Computed values

Calculations on ordered Si0.5Ge0.3Sn0.2 in No. 160 with DFT (LDA) yield a D(E) averaged from about 0.2 eV below to about 0.2 eV above EF of 0.038 states/eV per atom.

Calculations on CaZrPd2Pb in No. 65 (3 GPa) with DFT-PBE yield a D(E) averaged from about 0.2 eV below to about 0.2 eV above EF of 0.507 states/eV per atom.

Calculations on Ta2Nb4C3 in No. 8 with DFT-PBEsol yield a D(E) averaged from about 0.2 eV below to about 0.2 eV above EF of 0.332 states/eV per atom and an energy relative to the C2/m ordering with 50% unlike pairs of -0.539 meV per atom.

With DFT-PBEsol, we obtain for LaYTi2O6 in No. 123 a D(E) averaged from about 0.2 eV below to about 0.2 eV above EF of 0.411 states/eV per atom.

Calculations on ordered Zr0.25Hf0.75Si in No. 25 with DFT (LDA) yield a D(E) averaged from about 0.2 eV below to about 0.2 eV above EF of 0.422 states/eV per atom.

With DFT-PBEsol, we obtain for La2MnFeO6 in No. 148 (ε = +2% along [0001], all other strain components zero) (remark: not the ground state) a D(E) averaged from about 0.2 eV below to about 0.2 eV above EF of 0.290 states/eV per atom, a spin polarization near EF of -99.98 %, a highest spin moment of any atom of 3.609 μB, a strain-induced change in total energy of 3.646 meV per atom and a uniaxial stress σ (positive in tension) of 5.289 GPa.

With DFT-PBE, we obtain for Fe2Co3PdNi2 in Pmm2 (+3.6% shear strain between [001] and [010]) a D(E) averaged from about 0.2 eV below to about 0.2 eV above EF of 0.780 states/eV per atom, a spin polarization near EF of -59.89 %, a highest spin moment of any atom of 2.838 μB, a strain-induced change in total energy of 6.119 meV per atom and a shear stress of 4.614 GPa.

Calculations on Pt2Ni2SiGe3 in No. 6 (+3% equibiaxial strain in (010), other strain components zero) with DFT-r2SCAN yield a D(E) averaged from about 0.2 eV below to about 0.2 eV above EF of 0.323 states/eV per atom, a strain-induced change in total energy of 26.14 meV per atom and a half-trace of the in-plane stress tensor (compression negative) of 8.862 GPa.

With WC, we obtain for a sheet of Cu2Sb2Se5 (+1% biaxial strain in its plane) a D(E) averaged from about 0.2 eV below to about 0.2 eV above EF of 0.649 states/eV per atom.

Calculations on VHfCN in No. 160 with revPBE yield a D(E) averaged from about 0.2 eV below to about 0.2 eV above EF of 0.442 states/eV per atom and a Fermi velocity averaged over the Fermi surface of 4.053 10⁵ m/s.

Calculations on rutile VO2 with PBE+U yield a D(E) averaged from about 0.2 eV below to about 0.2 eV above EF of 0.604 states/eV per atom, a spin polarization near EF of 100 % and a highest spin moment of any atom of 1.173 μB.

With DFT-r2SCAN, we obtain for ScGaGeO in No. 166 (using the ScAlGeO cell parameters) a D(E) averaged from about 0.2 eV below to about 0.2 eV above EF of 0.098 states/eV per atom.

With DFT-PBEsol, we obtain for NbWTe4 in P-6m2 (+2% biaxial strain in the (0001) plane, other dimensions held) a D(E) averaged from about 0.2 eV below to about 0.2 eV above EF of 0.551 states/eV per atom.

Calculations on HfTaSi4 in No. 22 with RPBE yield a D(E) averaged from about 0.2 eV below to about 0.2 eV above EF of 0.237 states/eV per atom.

Calculations on ordered PtGe0.5Si0.5 in No. 123 (2 GPa) with PW91 yield a D(E) averaged from about 0.2 eV below to about 0.2 eV above EF of 0.502 states/eV per atom and a Fermi velocity averaged over the Fermi surface of 6.467 10⁵ m/s.

With PBE+D2, we obtain for ordered MnS0.5Te0.5 in No. 187 (under +3.6% shear between [11-20] and [0001]) (remark: doubtful) a D(E) averaged from about 0.2 eV below to about 0.2 eV above EF of 0.128 states/eV per atom.

Calculations on perovskite SrFeO3 with DFT-PBEsol yield a D(E) averaged from about 0.2 eV below to about 0.2 eV above EF of 0.225 states/eV per atom and a spin polarization near EF of -29.44 %.

With DFT-PBE, we obtain for CaCu2Ge2 in I4/mmm a D(E) averaged from about 0.2 eV below to about 0.2 eV above EF of 0.318 states/eV per atom.

With DFT-r2SCAN, we obtain for WPI in No. 187 a D(E) averaged from about 0.2 eV below to about 0.2 eV above EF of 0.558 states/eV per atom.

Calculations on HfMoCo4 in No. 216 with DFT-PBEsol yield a D(E) averaged from about 0.2 eV below to about 0.2 eV above EF of 1.633 states/eV per atom.

Calculations on PtTe2 in No. 164 with rev-vdW-DF2 yield a D(E) averaged from about 0.2 eV below to about 0.2 eV above EF of 0.419 states/eV per atom and a Fermi velocity averaged over the Fermi surface of 5.212 10⁵ m/s.

Calculations on a two-dimensional (2D) nanosheet of TaAsCl (uniaxially strained by +3.2% along a shortest lattice vector) with DFT-r2SCAN (remark: doubtful: the cells may differ in a second way, such as a distortion that only some of them made, so their differences needn't come from the stated change) yield a D(E) averaged from about 0.2 eV below to about 0.2 eV above EF of 0.385 states/eV per atom, a strain-induced change in total energy of -13.61 meV per atom and a uniaxial stress (tension positive) of -2.191 N/m.

Calculations on Ti3Ta2Co4Cu in No. 99 (using the Ti3Ta2Ru4Cu cell parameters) with DFT-PBEsol yield a D(E) averaged from about 0.2 eV below to about 0.2 eV above EF of 1.059 states/eV per atom, a spin polarization near EF of 25.21 % and a highest spin moment of any atom of 1.200 μB.

With AM05, we obtain for beta1-V2H (+3% (001) biaxial strain) a D(E) averaged from about 0.2 eV below to about 0.2 eV above EF of 0.712 states/eV per atom and a Fermi velocity averaged over the Fermi surface of 3.375 10⁵ m/s.

With DFT-PBEsol, we obtain for ordered NiGe0.5Si0.5 in No. 11 a D(E) averaged from about 0.2 eV below to about 0.2 eV above EF of 0.314 states/eV per atom.

Calculations on PbSi2C2Sn in P3m1 (-1.5% biaxial strain in the (0001) plane) with rev-vdW-DF2 yield a D(E) averaged from about 0.2 eV below to about 0.2 eV above EF of 0.278 states/eV per atom, a strain-induced change in total energy of 8.531 meV per atom and a half-trace of the in-plane stress tensor (compression negative) of -5.556 GPa.

With DFT (LDA), we obtain for Nb2Co3Ag in No. 166 a D(E) averaged from about 0.2 eV below to about 0.2 eV above EF of 1.925 states/eV per atom, a spin polarization near EF of -21.61 % and a highest spin moment of any atom of 1.086 μB.

Calculations on IrPtO4 in No. 164 (-1.6% (0001) biaxial strain) with PBE+D3(BJ) yield a D(E) averaged from about 0.2 eV below to about 0.2 eV above EF of 0.439 states/eV per atom and a half-trace of the in-plane stress tensor (compression negative) of -7.213 GPa.

Calculations on ReSSe in No. 160 with PBE+D3(BJ) yield a D(E) averaged from about 0.2 eV below to about 0.2 eV above EF of 0.688 states/eV per atom, a Fermi velocity averaged over the Fermi surface of 3.535 10⁵ m/s, a Voigt–Reuss–Hill shear modulus of 33.65 GPa, a Young's modulus E in the Hill approximation of 84.43 GPa, a C11 of 150.3 GPa and a C12 of 9.31 GPa.

Calculations on GaBAs2 in No. 156 with DFT-PBEsol yield a D(E) averaged from about 0.2 eV below to about 0.2 eV above EF of 0.060 states/eV per atom, a Voigt–Reuss–Hill shear modulus of 59.72 GPa, a Young's modulus E in the Hill approximation of 147.2 GPa, a C11 of 166.7 GPa, a C12 of 53.32 GPa and a C13 of 36.54 GPa.

Calculations on HfN in No. 194 with LDA (VWN) yield a D(E) averaged from about 0.2 eV below to about 0.2 eV above EF of 0.262 states/eV per atom.

Calculations on BaLaSn2O6 in No. 155 (12 GPa) with DFT-PBE yield a D(E) averaged from about 0.2 eV below to about 0.2 eV above EF of 0.106 states/eV per atom.